Simulation summary

Cl-covered Si(001)-2×1, neutral N atom on Si's site, 2.36 nm² cell by RPBE//r2SCAN+rVV10 (remark: r2SCAN+rVV10 missed its lab check; includes a rearrangement of the surface) → E_seg, 9th → 3rd layer, between dimer rows (negative if favorable) 0.18 eV, segregation energy from the ninth to the third atomic layer (under a dimer row), negative if favourable -0.45 eV, E_seg(9→4), inter-row site, negative = favourable 0.14 eV, energy change on moving the atom from the ninth to the fourth layer, beneath a dimer row -0.27 eV, E(layer 6) − E(layer 9) 0.01 eV
hydrogen-covered silicon (001) 2×1 surface, neutral S atom on Si's site, in-plane supercell area 2.36 nm² by HSE06-D3(BJ)//r2SCAN+rVV10 (remark: r2SCAN+rVV10 missed its lab check) → E_seg, 9th → 3rd layer, between dimer rows (negative if favorable) 0.01 eV, E_seg(9→4), inter-row site, negative = favourable 0.12 eV, energy change on moving the atom from the ninth to the fourth layer, beneath a dimer row -0.02 eV, E(layer 6) − E(layer 9) -0.03 eV
clean Si(001)-2×1 with its outermost two layers replaced by Ge, neutral As atom on Si's site, in-plane supercell area 2.36 nm² by HSE06-D3(BJ)//r2SCAN+rVV10 (remark: r2SCAN+rVV10 missed its lab check; the reference has a trapped carrier, so it depends on that one's depth) → E_seg, 9th → 3rd layer, between dimer rows (negative if favorable) -0.21 eV, segregation energy from the ninth to the third atomic layer (under a dimer row), negative if favourable -0.49 eV, E_seg(9→4), inter-row site, negative = favourable -0.19 eV, E(layer 6) − E(layer 9) -0.16 eV
clean 2×1 Si(001) with all top-layer sites occupied by germanium, neutral In atom on Si's site, in-plane supercell area 2.36 nm² by HSE06-D3(BJ)//r2SCAN+rVV10 (remark: r2SCAN+rVV10 missed its lab check; its electronic state is in doubt; may include the trapping of the dopant's carrier) → E_seg, 9th → 3rd layer, between dimer rows (negative if favorable) -0.43 eV, E_seg(9→4), inter-row site, negative = favourable -0.34 eV, E(layer 6) − E(layer 9) -0.07 eV
clean Si(001)-2×1 with its outermost two layers replaced by Ge, neutral Al atom on Si's site, in-plane supercell area 2.36 nm² by rev-vdW-DF2//r2SCAN+rVV10 (remark: r2SCAN+rVV10 missed its lab check) → E_seg, 9th → 3rd layer, between dimer rows (negative if favorable) -0.66 eV, E_seg(9→4), inter-row site, negative = favourable -0.39 eV, energy change on moving the atom from the ninth to the fourth layer, beneath a dimer row -0.24 eV, E(layer 6) − E(layer 9) -0.13 eV